Simulation summary

* atomic B adsorbed on Al/Sc-terminated Al3Sc(111): rev-vdW-DF2 (remark: this method missed its lab check; the surface itself rearranges; an adsorbed atom has sunk below the surface) E_form using BH3 gas and H2 gas as references -0.33 eV
* bare Ir(111), intact adsorbed H2O, coverage 0.98 per nm²: r²SCAN on r²SCAN+rVV10 geometries Φ (with adsorbate) 4.96 eV
* dissociative electron attachment to gas-phase WO2Cl yielding Cl⁻ and WO2: ωB97M-V//ωB97X-D3(BJ) (remark: not checked against measurements; spin-contaminated) 0 K thermochemical threshold energy 1.26 eV
* two-atom system of uncharged He and Sc in free space, lowest electronic state found, spin-unrestricted: scalar-relativistic r²SCAN ⟨S²⟩ at 2 Å 1.29, ⟨S²⟩ at 2.2 Å 1.29, ⟨S²⟩ at 2.4 Å 1.27, ⟨S²⟩ at 2.6 Å 1.26, ⟨S²⟩ at 2.8 Å 1.24, ⟨S²⟩ at 3 Å 1.23
* beta-silicon nitride, phosphorus on the nitrogen site, 6h N site, neutral, P relaxed off the site, 1e20 defects/cm³, averaged over directions: HSE06 (partly with r²SCAN force constants) + T-matrix and Boltzmann transport (remark: the same calculation in r2SCAN missed its lab check; may not be converged in the phonon mesh; this method makes the pure crystal's conductivity far too high) lattice thermal conductivity (T = 300 K, boundary mean free path Λb = 20 nm) 18.9 W m-1 K-1, lattice thermal conductivity (T = 300 K, boundary mean free path Λb = 100 nm) 37.5 W m-1 K-1, lattice thermal conductivity (T = 300 K, boundary mean free path Λb = 1000 nm) 66.7 W m-1 K-1
* pristine Cu(111) against AlN(0001) whose top-layer Al atoms carry NH2 (75%) or NH3 (25%), initial uptake of Hf(NO3)4 with no inhibitor, precursor at 10 Pa: transition-state theory on r²SCAN+rVV10 (no better than guessing on published processes) (remark: this method missed its lab check on sticking probabilities; first steps on ideal surfaces, not a film's selectivity; this approach missed its lab check on selectivity; uptake on AlN may be too high; uptake on Cu(111) may be too high) base-10 logarithm of the uptake rate on Cu(111) relative to AlN at 150 °C 18.7, base-10 logarithm of the uptake rate on Cu(111) relative to AlN at 250 °C 16.4, base-10 logarithm of the uptake rate on Cu(111) relative to AlN at 350 °C 14.7
* ZnO (hexagonal, P63mc) with 2.78% Ga occupancy on the Zn site (1.2×10²¹ cm⁻³), periodic array of neutral dopants, at the undoped r2SCAN lattice, no spin-orbit coupling: DFT-r2SCAN (remark: the same calculation in HSE06 missed its lab check) Fermi energy EF above the valence-band maximum (VBM) 2.385 eV, upward shift of the absorption onset energy 1.290 eV, electron optical effective mass 0.470 m₀, bare plasma energy 1.86 eV
* zinc blende gallium arsenide, sulfur on the arsenic site, charge +1: DFT-r2SCAN d(S–Ga) for the 4 closest Ga atoms 2.49 angstrom, S–Ga stretching force constant for the 4 nearest Ga neighbors 2.1 eV/Å²
* near-interface oxygen vacancy at Al2O3/4H-SiC(0001), 4.3 Å into the amorphous Al2O3 from interface 2, the C face, (000-1), of 4H-SiC against Al2O3, at a site bonded to 3 Al: HISS (remark: one site in one model; shallow levels aren't counted; a lower structure may be missing) stable charge state q at EF = EV (4H-SiC) 2 e, equilibrium defect charge with EF aligned to the bottom of the conduction band of 4H-SiC 0.00 e
* gaseous RuEt(CO), name: carbonyl(ethyl)ruthenium: B2GP-PLYP-D3(BJ)//ωB97X-D3(BJ) (remark: not checked against measurements; a ground state's spin is unsure) adiabatic ionization energy (rearranged cation) 6.98 eV, AEA 1.29 eV, vertical electron detachment energy of the anion 1.29 eV
* indium zinc oxide (amorphous, 1 In per 2 Zn), H atom (neighbours Zn at 1.64 Å (which has 3 O), Zn at 1.73 Å (3 O); nearest O at 2.58 and 2.68 Å) at an O vacancy holding one H (charge 0; as H on metal; the missing O was bonded to 1 In and 3 Zn; nearest metals In at 1.9 Å, Zn at 1.9 Å, In at 2.4 Å, In at 2.6 Å and Zn at 3.2 Å): LAK on r²SCAN geometries (remark: not checked against measurements; a learned potential made the glass; it may ionize in a larger cell; this form is never the stable one in HSE06) ¹H isotropic hyperfine parameter a 9 MHz, ¹H hyperfine interaction along the principal axis of weakest coupling 8.0 MHz, intermediate-magnitude principal value of the ¹H hyperfine tensor 8.2 MHz, ¹H A-tensor principal value (largest by absolute value) 10.7 MHz
* yttrium-doped Al0.83Sc0.17N, rocksalt phase, doping level 12.5% of cation sites, stress-free, one quasi-random Al34Sc8Y6N48 cell: HSE06 on r²SCAN+rVV10 geometries (remark: this method missed its lab check) computed E_gap (counting any defect levels) 2.46 eV
* gas-phase dissociative ionization e⁻ + AlMe2(vinyl) → AlMe(vinyl) + CH3⁺ + 2 e⁻: B2GP-PLYP-D3(BJ)//ωB97X-D3(BJ) (remark: not checked against measurements) 0 K thermochemical threshold energy 13.25 eV
* two-atom system of uncharged Ca and V in free space, lowest electronic state found, positive if the V end is positive: scalar-relativistic r²SCAN electric dipole moment at an internuclear distance of 0.2 Å -1.81 D, electric dipole moment at an internuclear distance of 0.25 Å -2.20 D, electric dipole moment at an internuclear distance of 0.3 Å -2.46 D, electric dipole moment at an internuclear distance of 0.35 Å -1.84 D, electric dipole moment at an internuclear distance of 0.4 Å -1.38 D, electric dipole moment at an internuclear distance of 0.45 Å -1.28 D
* anatase titanium dioxide (I41/amd), nitrogen on the oxygen site, charge +2, spin 1/2, about Cs symmetry, nucleus: O with 1 N at 1.37 Å and 2 Ti at 1.96 to 2.09 Å, 1.37 Å from the atom with the most spin: DFT-HSE06 (remark: this charge is never the stable one) ¹⁷O principal hyperfine coupling constant (smallest in magnitude) 14.8 MHz, ¹⁷O principal hyperfine coupling constant (middle by magnitude) 20.0 MHz, largest-magnitude principal value of the ¹⁷O hyperfine tensor -126 MHz, core correction A1c to the ¹⁷O Fermi-contact hyperfine coupling 39.8 MHz
* TaN (tantalum nitride) (P-6m2), O_i migration, at the highest saddle for diffusion along [001], O next to 3 N and 6 Ta: DFT-r2SCAN (remark: rough, from a coarse k-mesh) relaxation volume ΔV_rel 7.9 Å3